hybrid DFT (HSE06) predicts that vanadium (V, which isn't a vacancy) on Si's site next to a vacancy of Si in 4H-SiC (space group P63mc) (4H polytype, charge -1, spin 1, on the hexagonal site of Si and the quasi-cubic site of Si, about Cs symmetry, nucleus: C with 1 V at 1.77 Å and 2 Si at 1.84 Å, 3.41 Å from the atom with the most spin) has a ¹³C isotropic hyperfine parameter a_iso of 6.17 MHz, an axial component b of the carbon-13 hyperfine tensor (A∥ = a + 2b) of 3.96 MHz, a net unpaired spin inside the atomic Voronoi polyhedron of 0.087 electrons, a N_s↑ − N_s↓ in the atom's PAW sphere of 0.003 electrons and a PAW-sphere p spin population of the atom of 0.046 electrons.